Relaxed structures from a DFT study of interstitial Na at the perfect screw dislocation in SiC (F-43m)

They can include metastable forms and reference structures, such as a clean host or a free molecule. Learned potentials proposed many of the starting structures, and made any amorphous part.

The defect in the dipole's cell (C288NaSi288, charge +2, net moment 1 μB), relaxed in r2SCAN:
577
Lattice="16.3671 -15.1168 1.5399 15.8743 15.1168 -1.5401 0 0 12.3218" pbc="T T T"
Si 23.153 7.874 -0.754
C 10.64 7.188 -0.562
C 21.36 7.274 -0.596
Si 10.641 5.301 -0.513
Si 12.421 7.829 -0.46
Si 19.55 10.427 -0.464
C 14.234 4.709 -0.378
C 19.579 4.764 -0.441
Si 16.005 5.36 -0.376
C 15.999 7.246 -0.41
Si 17.776 7.895 -0.442
C 12.416 9.718 -0.432
C 17.769 9.781 -0.401
Si 14.193 10.365 -0.365
Si 14.258 2.823 -0.268
C 14.17 12.252 -0.255
Si 15.938 12.91 -0.226
Si 17.87 0.346 -0.027
Si 31.348 0.308 0.014
C 15.88 14.796 -0.032
C 10.924 -0.393 0.051
Si 4.425 0.368 0.066
C 19.781 -2.805 0.324
Si 10.877 -2.28 0.297
C 4.374 2.248 0.297
Si 27.705 2.797 0.309
Si 21.55 -2.171 0.385
C 25.907 2.126 0.377
C 9.128 -2.991 0.522
Si 6.148 2.865 0.505
Si 9.095 -4.817 0.598
C 6.143 4.753 0.586
C 23.395 -5.346 0.679
Si 24.062 5.344 0.68
C 24.064 7.226 0.73
C 7.284 -5.363 0.837
Si 7.937 5.333 0.821
C 7.942 7.226 0.778
Si 25.179 -4.753 0.917
C 22.265 4.754 0.905
Si 9.736 7.821 0.933
C 25.141 -2.796 1.01
Si 22.249 2.888 0.972
Si 20.46 7.91 0.98
C 20.46 9.798 1.03
Si 5.423 -2.136 1.141
C 8.271 -0.463 1.121
C 9.805 2.143 1.078
C 11.551 4.683 1.071
Si 13.328 5.326 1.136
Si 18.677 5.39 1.107
C 13.32 7.214 1.097
C 18.678 7.272 1.081
Si 15.098 7.862 1.131
Si 11.518 10.342 1.093
C 3.65 -2.799 1.198
Si 26.95 -2.248 1.213
Na 24.133 -0.316 1.224
C 20.493 2.25 1.213
Si 11.574 2.793 1.182
C 16.906 4.738 1.173
C 15.089 9.748 1.166
Si 16.865 10.399 1.166
C 15.162 2.194 1.31
Si 16.922 2.854 1.284
C 16.837 12.284 1.279
C 26.818 -0.36 1.437
Si 1.756 0.339 1.545
Si 9.947 0.265 1.464
Si 15.222 0.308 1.518
Si 28.659 0.289 1.539
Si 20.52 0.382 1.478
C 13.474 -0.351 1.561
C 5.319 -0.257 1.575
C 18.785 -0.287 1.552
C 15.411 -12.922 1.743
Si 17.181 -12.266 1.768
C 17.09 -2.83 1.776
Si 13.517 -2.236 1.751
Si 18.853 -2.175 1.798
C 28.599 2.166 1.799
Si 3.477 2.873 1.84
C 17.155 -10.38 1.877
Si 13.582 -9.789 1.91
Si 18.931 -9.736 1.942
Si 15.347 -7.256 1.919
C 15.337 -5.369 1.885
Si 17.111 -4.72 1.888
C 11.755 -2.889 1.853
C 11.794 -10.437 1.97
C 13.567 -7.904 1.951
C 18.924 -7.847 1.97
C 20.702 -5.321 2.028
Si 11.764 -4.772 1.957
Si 8.181 -2.25 2.008
Si 9.985 -7.285 2.115
Si 20.706 -7.217 2.071
C 9.985 -5.409 2.118
C 22.5 -2.799 2.089
Si 6.999 0.443 2.106
C 7.054 2.307 2.098
Si 24.992 2.802 2.079
C 24.977 4.683 2.148
Si 22.489 -4.72 2.162
Si 23.155 7.88 2.323
Si 6.377 -4.694 2.44
C 23.184 2.244 2.449
C 8.858 4.695 2.433
C 26.102 -5.406 2.474
C 6.386 -2.795 2.536
Si 8.859 2.801 2.498
Si 21.355 5.394 2.481
C 10.636 7.203 2.518
C 21.363 7.272 2.482
C 19.579 4.761 2.638
Si 10.644 5.31 2.566
Si 12.42 7.834 2.619
Si 17.774 7.892 2.638
C 12.411 9.725 2.646
Si 19.548 10.421 2.615
C 27.867 -2.881 2.736
Si 24.285 -2.369 2.672
C 14.229 4.703 2.701
Si 16.002 5.357 2.704
C 15.997 7.243 2.67
C 17.768 9.777 2.678
Si 14.19 10.369 2.714
Si 2.73 -2.175 2.803
Si 29.642 -2.235 2.838
C 12.48 2.159 2.785
C 17.826 2.226 2.844
Si 14.25 2.815 2.813
Si 19.579 2.885 2.75
C 14.164 12.258 2.823
Si 15.934 12.913 2.855
C 29.589 -0.348 3.026
Si 12.532 0.278 3.049
Si 17.868 0.342 3.049
C 15.869 14.798 3.049
C 10.731 -0.377 3.136
C 2.631 -0.293 3.052
C 16.129 -0.321 3.083
C 21.387 -0.281 3.101
Si 31.351 0.31 3.073
Si 4.368 0.358 3.138
Si 26.086 0.288 3.167
Si 22.955 0.607 3.24
C 18.076 -12.892 3.287
Si 14.509 -12.297 3.315
C 14.42 -2.866 3.307
Si 16.179 -2.208 3.279
C 14.477 -10.411 3.426
Si 16.257 -9.761 3.425
Si 14.438 -4.751 3.416
C 19.764 -2.806 3.41
Si 10.834 -2.253 3.377
C 4.372 2.249 3.378
Si 27.711 2.805 3.406
C 19.827 -10.359 3.489
C 16.244 -7.874 3.461
Si 12.671 -7.284 3.509
Si 18.023 -7.231 3.494
C 12.665 -5.402 3.482
C 18.013 -5.34 3.456
Si 19.789 -4.703 3.524
Si 21.527 -2.173 3.498
C 25.929 2.15 3.507
Si 10.897 -9.806 3.559
Si 21.607 -9.733 3.632
C 10.888 -7.929 3.609
C 21.606 -7.849 3.644
C 9.046 -2.822 3.598
C 24.392 -0.469 3.575
Si 6.137 2.92 3.596
Si 9.065 -4.743 3.675
C 6.138 4.781 3.674
Si 23.398 -7.261 3.806
C 23.406 -5.37 3.763
Si 24.064 5.345 3.761
C 24.063 7.226 3.806
C 7.279 -5.348 3.917
Si 7.941 5.337 3.904
C 7.944 7.226 3.862
Si 25.223 -4.852 4.01
C 22.262 4.765 3.991
Si 9.74 7.812 4.036
C 25.263 -3.017 4.114
Si 22.228 2.913 4.101
Si 20.456 7.908 4.058
C 20.452 9.79 4.11
Si 5.425 -2.158 4.219
C 9.785 2.115 4.18
C 11.545 4.672 4.151
Si 13.325 5.321 4.215
Si 18.674 5.388 4.187
C 13.318 7.211 4.175
C 18.675 7.27 4.16
Si 15.097 7.861 4.209
C 15.089 9.749 4.244
Si 11.523 10.33 4.188
Si 16.867 10.401 4.244
C 3.65 -2.81 4.275
Si 27.013 -2.288 4.303
C 20.476 2.251 4.301
Si 11.563 2.778 4.269
C 16.904 4.738 4.253
C 15.161 2.193 4.387
Si 16.919 2.853 4.363
C 16.841 12.288 4.356
C 27.053 -0.396 4.549
C 13.471 -0.355 4.609
C 5.261 -0.292 4.631
C 18.744 -0.292 4.639
Si 1.754 0.34 4.635
Si 15.216 0.306 4.578
Si 28.754 0.281 4.624
Si 6.981 0.415 4.622
Si 20.469 0.367 4.588
Si 9.901 0.239 4.722
C 15.41 -12.922 4.819
Si 17.18 -12.267 4.846
Si 13.512 -2.24 4.819
C 11.75 -2.896 4.91
C 17.079 -2.834 4.86
Si 18.837 -2.18 4.884
C 28.623 2.163 4.881
Si 3.476 2.873 4.923
C 17.154 -10.382 4.956
Si 13.582 -9.786 4.994
Si 18.931 -9.739 5.021
C 13.567 -7.903 5.035
Si 15.346 -7.256 5.001
C 15.334 -5.37 4.968
Si 11.761 -4.777 5.025
Si 17.107 -4.723 4.97
C 11.799 -10.432 5.058
C 18.923 -7.852 5.05
Si 20.704 -7.224 5.15
C 20.699 -5.333 5.105
C 22.491 -2.832 5.136
Si 9.983 -7.287 5.177
C 9.981 -5.411 5.167
Si 22.486 -4.73 5.236
C 24.421 -0.508 5.232
C 7.043 2.238 5.157
Si 24.976 2.812 5.169
C 24.969 4.694 5.234
Si 8.175 -2.302 5.265
Si 23.152 7.874 5.405
Si 6.367 -4.709 5.527
Si 24.303 -2.339 5.533
C 8.85 4.686 5.513
C 26.111 -5.425 5.592
C 6.367 -2.823 5.638
C 8.265 -0.473 5.608
C 23.171 2.226 5.565
Si 8.839 2.792 5.577
Si 10.643 5.297 5.649
Si 21.347 5.408 5.567
C 10.643 7.181 5.601
C 21.358 7.278 5.561
C 19.574 4.766 5.72
Si 12.423 7.824 5.702
Si 17.775 7.896 5.718
C 12.421 9.712 5.73
Si 19.549 10.429 5.695
C 27.88 -2.9 5.843
Si 19.571 2.89 5.835
C 14.232 4.709 5.782
Si 16.003 5.361 5.784
C 15.997 7.246 5.75
C 17.768 9.782 5.759
Si 14.196 10.363 5.796
Si 2.736 -2.168 5.881
Si 29.648 -2.241 5.933
C 12.497 2.163 5.867
C 17.817 2.228 5.928
Si 14.257 2.822 5.892
C 14.178 12.25 5.905
Si 15.943 12.91 5.935
C 29.605 -0.354 6.137
C 2.663 -0.285 6.136
C 21.373 -0.296 6.145
Si 26.053 0.243 6.05
Si 12.615 0.278 6.127
Si 17.844 0.343 6.134
C 15.888 14.796 6.126
C 10.923 -0.394 6.211
C 16.102 -0.321 6.168
Si 31.356 0.308 6.171
Si 4.426 0.368 6.226
Si 23.097 0.404 6.167
C 18.075 -12.891 6.368
Si 14.517 -12.293 6.398
C 14.406 -2.862 6.388
Si 16.167 -2.208 6.36
C 14.483 -10.41 6.507
Si 16.259 -9.76 6.506
C 16.246 -7.875 6.541
C 18.013 -5.343 6.535
Si 14.431 -4.749 6.497
C 19.766 -2.814 6.485
Si 10.876 -2.281 6.458
C 4.375 2.248 6.458
Si 27.699 2.787 6.477
C 19.828 -10.357 6.571
Si 10.892 -9.798 6.641
Si 12.666 -7.279 6.591
Si 18.023 -7.231 6.574
C 12.656 -5.395 6.564
Si 19.79 -4.706 6.601
Si 21.533 -2.171 6.55
C 25.91 2.116 6.565
Si 21.607 -9.725 6.722
C 10.88 -7.913 6.691
C 21.608 -7.841 6.728
C 9.128 -2.992 6.683
Si 6.148 2.865 6.666
C 6.143 4.752 6.747
C 23.404 -5.354 6.84
Si 9.095 -4.817 6.759
Si 24.062 5.355 6.844
Si 23.402 -7.252 6.888
C 7.943 7.223 6.94
C 24.063 7.234 6.891
C 7.284 -5.363 6.996
Si 7.938 5.332 6.982
Si 25.195 -4.773 7.085
Si 22.241 2.931 7.144
C 22.257 4.784 7.062
Si 9.739 7.814 7.098
Si 20.457 7.918 7.139
C 25.184 -2.85 7.164
C 9.805 2.142 7.239
C 11.551 4.682 7.234
C 18.676 7.276 7.241
C 20.458 9.802 7.189
Si 5.423 -2.135 7.302
C 8.272 -0.463 7.282
Si 11.574 2.793 7.344
C 16.903 4.741 7.334
Si 13.328 5.325 7.298
Si 18.673 5.394 7.268
C 13.321 7.213 7.26
Si 15.098 7.861 7.293
C 15.089 9.748 7.329
Si 11.523 10.333 7.256
Si 16.865 10.399 7.328
C 3.65 -2.798 7.357
Si 26.973 -2.264 7.375
C 20.486 2.254 7.373
Si 16.916 2.856 7.446
C 16.837 12.285 7.442
C 15.159 2.195 7.472
C 26.886 -0.381 7.605
Si 9.948 0.264 7.625
Si 20.473 0.369 7.624
C 13.47 -0.351 7.725
C 5.319 -0.257 7.735
C 18.75 -0.292 7.714
Si 1.76 0.34 7.705
Si 15.214 0.309 7.681
Si 28.685 0.281 7.694
C 15.414 -12.922 7.903
Si 17.182 -12.266 7.929
C 17.081 -2.834 7.936
Si 13.515 -2.236 7.913
C 17.156 -10.379 8.037
C 15.334 -5.371 8.046
Si 17.107 -4.723 8.048
C 11.754 -2.889 8.015
Si 18.841 -2.18 7.956
C 28.61 2.161 7.96
Si 3.478 2.874 8.001
C 11.794 -10.441 8.134
Si 13.58 -9.791 8.072
Si 18.932 -9.736 8.102
C 13.566 -7.905 8.113
C 18.925 -7.847 8.131
Si 15.346 -7.257 8.08
Si 11.764 -4.772 8.118
Si 20.707 -7.215 8.231
C 20.706 -5.32 8.186
C 22.509 -2.798 8.222
Si 8.182 -2.249 8.169
Si 24.988 2.818 8.237
Si 9.985 -7.282 8.277
C 9.985 -5.407 8.279
Si 22.496 -4.711 8.316
Si 6.999 0.443 8.267
C 7.054 2.307 8.259
C 24.981 4.701 8.309
Si 23.155 7.889 8.485
C 26.11 -5.42 8.639
Si 6.377 -4.692 8.6
Si 23.128 0.452 8.611
C 23.175 2.316 8.629
C 8.858 4.695 8.595
Si 21.35 5.417 8.642
C 21.36 7.288 8.641
C 6.386 -2.793 8.697
Si 24.311 -2.279 8.721
Si 8.859 2.801 8.659
Si 10.644 5.31 8.73
C 10.636 7.203 8.684
C 19.577 4.77 8.797
C 15.997 7.243 8.832
Si 12.42 7.833 8.783
Si 17.774 7.894 8.8
C 12.411 9.723 8.813
C 17.768 9.778 8.841
Si 19.548 10.422 8.777
C 27.883 -2.895 8.897
C 12.48 2.16 8.948
Si 19.575 2.893 8.904
C 14.229 4.704 8.864
Si 16.002 5.358 8.867
Si 14.19 10.368 8.878
Si 2.73 -2.175 8.965
Si 29.651 -2.239 9
C 17.823 2.23 9.005
Si 14.25 2.816 8.976
C 14.163 12.257 8.99
Si 15.933 12.912 9.019
C 29.611 -0.352 9.183
C 2.632 -0.292 9.215
C 16.125 -0.32 9.25
C 21.452 -0.262 9.202
Si 12.532 0.279 9.213
Si 17.859 0.347 9.21
Si 26.107 0.272 9.24
Si 31.363 0.309 9.233
C 15.869 14.798 9.215
C 10.732 -0.376 9.298
Si 4.368 0.359 9.3
C 18.079 -12.891 9.447
Si 16.179 -2.207 9.441
Si 14.513 -12.297 9.475
C 14.42 -2.865 9.469
Si 10.834 -2.251 9.539
C 24.439 -0.484 9.539
C 4.372 2.25 9.539
C 14.48 -10.411 9.587
Si 16.259 -9.76 9.586
C 16.246 -7.873 9.621
C 12.667 -5.399 9.644
C 18.015 -5.338 9.615
Si 14.439 -4.75 9.578
C 19.769 -2.801 9.56
Si 21.534 -2.157 9.616
Si 27.713 2.804 9.558
C 19.829 -10.358 9.65
Si 10.899 -9.8 9.719
Si 12.672 -7.281 9.67
Si 18.024 -7.229 9.653
Si 19.793 -4.7 9.679
C 25.935 2.145 9.652
Si 21.608 -9.731 9.792
C 10.891 -7.923 9.771
C 21.607 -7.847 9.804
Si 9.066 -4.739 9.836
C 9.046 -2.819 9.759
Si 6.137 2.921 9.757
C 6.139 4.782 9.835
C 23.405 -5.367 9.918
Si 24.061 5.361 9.916
Si 23.399 -7.257 9.964
C 7.943 7.231 10.023
C 24.064 7.238 9.966
C 7.28 -5.342 10.078
C 22.257 4.793 10.141
Si 7.941 5.34 10.064
Si 25.217 -4.835 10.153
C 25.255 -2.999 10.219
Si 22.244 2.94 10.184
Si 9.736 7.823 10.195
Si 20.457 7.91 10.223
C 9.785 2.116 10.341
C 11.545 4.673 10.313
Si 18.676 5.39 10.349
C 13.319 7.212 10.338
C 18.676 7.271 10.322
C 20.453 9.791 10.273
Si 11.516 10.337 10.349
C 3.65 -2.809 10.438
Si 27.01 -2.293 10.445
Si 5.425 -2.157 10.38
C 20.488 2.267 10.446
Si 11.564 2.779 10.431
C 16.906 4.739 10.415
Si 13.325 5.322 10.378
Si 15.098 7.861 10.372
C 15.089 9.749 10.407
Si 16.867 10.4 10.407
C 15.163 2.195 10.55
Si 16.921 2.855 10.525
C 16.84 12.287 10.519
C 27.071 -0.396 10.657
Si 15.22 0.308 10.744
Si 20.494 0.391 10.668
C 13.474 -0.353 10.773
C 5.26 -0.292 10.793
C 18.775 -0.287 10.79
Si 1.754 0.34 10.798
Si 28.77 0.282 10.769
Si 6.981 0.416 10.783
Si 9.901 0.24 10.884
C 15.416 -12.922 10.98
Si 17.184 -12.266 11.007
C 17.09 -2.829 11.021
Si 13.514 -2.238 10.981
Si 18.852 -2.177 11.038
C 28.626 2.164 11.037
C 17.156 -10.38 11.117
C 15.339 -5.367 11.128
Si 17.112 -4.719 11.13
C 11.752 -2.894 11.072
Si 3.477 2.874 11.084
C 11.802 -10.43 11.216
Si 13.584 -9.785 11.153
Si 18.932 -9.737 11.182
C 13.57 -7.9 11.195
C 18.924 -7.85 11.211
Si 15.349 -7.254 11.162
Si 11.763 -4.774 11.186
C 24.391 -0.467 11.198
Si 9.985 -7.281 11.337
Si 20.705 -7.222 11.309
C 9.983 -5.406 11.327
C 20.699 -5.33 11.263
C 22.483 -2.829 11.28
C 7.043 2.239 11.317
Si 24.988 2.828 11.291
Si 22.483 -4.729 11.388
Si 8.175 -2.301 11.427
C 24.973 4.704 11.384
Si 22.892 0.522 11.535
Si 24.281 -2.327 11.604
C 26.1 -5.405 11.749
Si 6.367 -4.707 11.69
C 23.169 2.306 11.676
Si 8.839 2.793 11.737
C 8.849 4.689 11.673
Si 21.355 5.401 11.727
C 6.368 -2.822 11.8
C 8.265 -0.472 11.769
C 27.862 -2.89 12.005
Si 2.735 -2.169 12.044
C 12.498 2.163 12.028
Si 19.581 2.888 11.989
Si 29.636 -2.24 12.096
Si 26.12 0.299 12.102
C 17.827 2.228 12.087
C 29.588 -0.352 12.303
C 2.661 -0.286 12.299
C 16.121 -0.318 12.328
C 21.45 -0.279 12.332
Si 12.616 0.279 12.289
C 18.075 -12.891 12.53
C 14.413 -2.859 12.549
Si 16.177 -2.205 12.521
Si 14.521 -12.291 12.556
C 14.484 -10.408 12.667
C 19.828 -10.357 12.732
Si 16.261 -9.759 12.666
C 16.248 -7.872 12.702
Si 18.026 -7.229 12.734
C 12.659 -5.392 12.724
C 18.018 -5.338 12.696
Si 14.435 -4.747 12.658
Si 10.895 -9.792 12.796
Si 12.669 -7.276 12.751
Si 19.795 -4.703 12.761
Si 21.607 -9.724 12.883
C 10.883 -7.909 12.85
C 21.607 -7.839 12.889
Si 23.4 -7.248 13.048
